DFT results

Ti₃C₂Ta (P6₃/mmc, #194)
functional: HISS
remark: without LO-TO splitting
highest phonon wavenumber at q = 0 (without LO–TO splitting): 715 cm⁻¹

Zr₂BTe (P6₃/mmc, #194)
functional: HSE06
heat of formation: -1.0 eV/atom